Calculations on KCr(TeO3)2 in R3 with a learned potential, harmonic, on a structure that the potential relaxed and DFT didn't yield a frequency of the softest zone-centre optic mode with a machine-learning interatomic potential (negative when imaginary) of 55 cm-1, a MLIP highest zone-center phonon frequency without the non-analytical correction of 859 cm-1, a lowest phonon frequency at cell-doubling wavevectors from a machine-learning potential (negative if imaginary) of -31 cm-1, a most negative phonon frequency (MLIP, 0 if no imaginary modes) of -31 cm-1 and a maximum phonon frequency (machine-learning potential) of 879 cm-1.

Calculations on Sc3As2S in Immm with GGA-PBEsol yield an elastic shear modulus of 65 GPa and an elastic modulus (E) of 159 GPa.

With HSE06+D3, we obtain for NOF in P212121 a calculated band gap of 5.3 eV.

With r2SCAN+rVV10, we obtain for the (0001) surface plane of PbPt2Te3 in P-3m1 an E_vac − EF of 4.0 eV.

Calculations on GaOCl in Pbca with HSE yield a net spin moment of 0.0 Bohr magnetons per atom.

With HSE, we obtain for Si4B30As4P in P-1 a calculated band gap of 3.2 eV.

With r2SCAN, of the electrons alone, at long wavelengths, we obtain for Lu2W3O12 in Pm a n_max − n_min of 0.070 and a RI of 1.569.

Calculations on Si2P2S in Cmc21 with r2SCAN, static, by perturbation theory yield a maximum co-polarised NLO coefficient d in the static limit of 80.81 pm/V and a powder-averaged static SHG coefficient of 35.59 pm/V.

Calculations on SrCa3Al3Si5 in P3m1 with r²SCAN yield a cell volume per atom of 22 Å³ per atom.

Calculations on the (01-11) surface plane of NaSc2PS2 in P-3m1 with r2SCAN+rVV10 yield a specific surface energy of 0.9 J/m2.

With r²SCAN, we obtain for the (111) surface plane of Ga4GeS4 in Pa-3 (remark: may be polar) a specific surface energy of 0.8 J/m2.

Calculations on FeGa in P4/mmm with r²SCAN yield an elastic shear modulus of 75 GPa and an elastic modulus (E) of 191 GPa.

With Boltzmann equation in PET-MAD, on a structure that the potential relaxed and DFT didn't, we obtain for Na4WO5 in P41 (temperature: 300) an average phonon thermal conductivity at room temperature from Boltzmann transport with an ML potential of 2.31 W/m-K, a largest eigenvalue of the κl tensor at room temperature (MLIP + BTE) of 2.75 W/m-K, a smallest eigenvalue of κ_lat (ML potential, phonon BTE, T = 300 K) of 2.08 W/m-K, a ratio of largest to smallest principal lattice thermal conductivity at room temperature from the phonon Boltzmann equation with a machine-learnt potential of 1.32, an orientation-averaged phonon thermal conductivity at room temperature excluding phonon-isotope scattering (BTE with MLIP force constants) of 2.31 W/m-K and an average phonon broadening relative to mode frequency at room temperature from the BTE with a machine-learning force field of 3.12 %.

Calculations on NiMn4N5 in I4/mmm with r²SCAN yield an enthalpy of formation of -0.4 eV per atom.

Calculations on LiCu2VS4 in P222 with r²SCAN yield a bulk modulus B of 30 GPa.

With r2SCAN with the coupling to phonons, we obtain for pyrite CuS2 (spin-orbit: if heavy) an electronic heat capacity coefficient calculated with r2SCAN, after any correction for spin-orbit interaction of 5.18 mJ/(mol K²).